Simulation summary

With optB88-vdW//rev-vdW-DF2, we obtain for *Zn(C2H5)2Cl → *Zn(C2H5)2 + *Cl over Ru(0001) (remark: the same calculation in rev-vdW-DF2 missed its lab check; a reactant or product has no intact minimum; further bonds break past the saddle) an Ea from the adsorbed reactant of 0.11 eV.
With r2SCAN + Landauer transport, we obtain for the 19.1° [111] asymmetric tilt grain boundary (-1 5 -4)/(-1 2 -1) in fcc Cu (remark: this method missed its lab check; a lower structure may exist; may depend on the cell's size; may not be converged) an ASR (area-specific resistance) of 0.147 fΩ m², a ⟨R⟩ for electrons impinging from the (-1 5 -4) grain of 15.7 %, a ⟨R⟩ for electrons impinging from the (-1 2 -1) grain of 13.2 % and a G/A (Landauer) of 0.9808 ×10¹⁵ S/m².
With rev-vdW-DF2, we obtain for the band of the bend of OH bonded to Hf and Si (mixed with the Si-O stretch of OH bonded to Si; motion of the slab's own bonds; one mode per cell) at the reacting site after the step O-H* + Hf(OMe)4 → O-Hf(OMe)3* + MeOH on OH-terminated α-cristobalite SiO2(101) with 4.9 single Si-OH groups per nm² (1.6 nm² surface cell) (remark: such values missed their lab check in r2SCAN+rVV10; the product may have lower forms) a harmonic vibrational frequency of 941 cm^-1.
Calculations on tetragonal (P42/nmc) HfO2 doped with 6.25 at.% Ti (cation basis) (on a (001) polar-phase template at -2% epitaxial strain, in its own energetically favored orientation, one Hf30Ti2O64 quasirandom configuration) with r²SCAN (remark: the same calculation in r2SCAN+rVV10 missed its lab check; the tetragonal cell is distorted, and is tetragonal only on average) yield an energy referenced to the polar Pca21 film of 40.0 meV per formula unit.
Calculations on *Al(CH3)2Cl2 → *Al(CH3)Cl2 + *CH3 on the Al-terminated (110) facet of Al3Ta with RPBE//rev-vdW-DF2 (remark: this method puts whole depositions too far uphill) yield a reaction energy relative to isolated adsorbed species, without coadsorbate interactions of -0.29 eV.
With B2GP-PLYP-D3(BJ)//ωB97X-D3(BJ), we obtain for electron-impact ion-pair formation from gas-phase Si(OSiH3) giving Si⁺ + SiH3O⁻ (remark: not checked against measurements) a thermochemical threshold at 0 K of 10.06 eV.
With r²SCAN, we obtain for an O atom (bonded to 3 In and 1 Zn; to 4 In without the defect; 3.52 Å from the defect) at an O vacancy (charge +2; the missing O was bonded to 2 In and 2 Zn; nearest metals Zn at 2.0 Å, In at 2.2 Å, In at 2.5 Å, Zn at 2.6 Å and Ga at 3.1 Å) in a-InGaZnO4 (remark: such values missed their lab check; a learned potential made the glass; includes a lasting rearrangement of the glass; the sign means little, as η is near 1) a ¹⁷O quadrupole coupling constant (C_Q) of 2.36 MHz and an electric field gradient asymmetry parameter of 0.90.
Calculations on the conversion of adsorbed CoCl2 and adsorbed SiCl3 into adsorbed CoCl and adsorbed SiCl4 on Si-terminated CoSi2(111) with rev-vdW-DF2 (remark: this method missed its lab check; further bonds break past the saddle) yield an activation barrier from reactants adsorbed at infinite separation of 1.13 eV.
With r²SCAN, we obtain for amorphous Ti47N33O20 (without spin) (remark: a learned potential made the glass) an average Bader charge on N atoms of -1.72 e, an average Bader charge on O atoms of -1.32 e and an average Bader charge on Ti atoms of 1.79 e.
Calculations on the aqueous conversion of [ReO3(OH)(H2O)] (distorted trigonal bipyramidal, singlet) to [ReO3(OH)] (tetrahedral, singlet) (H₂O(l) used to balance the equation) with r2SCAN-D4/SMD//B3LYP-D4 with no outer waters (remark: not checked against measurements) yield a ΔG° at 25 °C of -6.9 kJ mol⁻¹.
With harmonic transition-state theory on r2SCAN+rVV10//rev-vdW-DF2, we obtain for *CH3C(CH)OH → *CH3C(C)OH + *H over Ir(111) (remark: the same calculation in rev-vdW-DF2 missed its lab check on barriers) a lg(k_rev/s⁻¹) at 300 °C, site-normalised, unit coverages of 6.1.
With r2SCAN+rVV10, we obtain for the reaction SiH2Cl2(g) → SiH2Cl* + Cl* (dissociative adsorption) at the two atoms of one dimer (bare Si and bare Si) on H-terminated Si(001)-(2×1) apart from the reaction site, with one C atom in the nearest equivalent top-layer site not bonded to the reaction site (2.36 nm² supercell) (remark: this method missed its lab check on barriers) a forward reaction barrier from the adsorbed state of 0.12 eV, a transition-state energy relative to the separated reactants of -0.30 eV, a reverse activation barrier Ea(rev) of 2.09 eV and an Ea,overall (largest energy increase from any state to a later one) of 0.12 eV.
With PBE0-D3(BJ)/SMD//B3LYP-D4, we obtain for the H2SO4-assisted Si-O hydrolysis step in aqueous etching of SiO2 (modeled by the SiF3-OSiH3 cluster) (3 extra explicit H2O, [preassociated etchant] = 1 M, associative mechanism) (remark: this method missed its lab check; the change with temperature is unreliable) a per-bond log10 TST rate (rate in s⁻¹) for 1 M preassociated etchant at T = 80 °C of 3.9 and a per-bond log10 TST rate (rate in s⁻¹) for 1 M preassociated etchant at T = 160 °C of 3.8.
Calculations on the reaction N-[C4H8O]* + Hf(NEtMe)4 → N-Hf(NEtMe)3* + [C4H8O]NEtMe* (Hf(NEtMe)4 = tetrakis(ethylmethylamido)hafnium) at a full inhibitor layer of butanal (bound by butanal → C4H8O*; 0.9 per nm²) on NH2/NH-terminated amorphous Si3N4 (4.3 NH2/nm², 4.3 NH/nm²) (surface cell area 1.16 nm²) with optB88-vdW//r2SCAN+rVV10 (remark: not checked against measurements; an unconfirmed saddle; crowded by its periodic images; its edge-sharing tetrahedra may be unusually reactive; one patch of a glass that a learned potential made; the slab has a lower form) yield a transition-state energy relative to the adsorbed state of 2.57 eV.
Calculations on chlorine on a lattice site in cubic diamond (carbon) (-1 charge state with 2 unpaired e⁻, excluding scattering by free carriers) with PBEsol (partly with r2SCAN force constants) + T-matrix and Boltzmann transport (remark: the same calculation in r2SCAN missed its lab check on dopants that give free carriers; leaves out scattering by the defect's spin or reorientation; rough, as it's largely extrapolated to long waves; from a small supercell, whose images affect the defect strongly; the force constants are rough) yield a phonon thermal conductivity at room temperature and a defect density of 1 × 10²¹ cm⁻³ of 188 W/(m·K).
Calculations on Mo(NH)Br2* → MoNBr2* + H* on the Mo/N-terminated β-Mo2N(001) surface with harmonic transition-state theory on RPBE//rev-vdW-DF2 (remark: a lower path, on which other bonds change too, may exist) yield a decadic logarithm of the forward rate coefficient in s⁻¹ at 200 °C of 1.8, a decadic logarithm of the forward rate coefficient in s⁻¹ at 300 °C of 4.0, a decadic logarithm of the forward rate coefficient in s⁻¹ at 400 °C of 5.5 and a lg(k_rev/s⁻¹) at 300 °C, site-normalised, unit coverages of -0.7.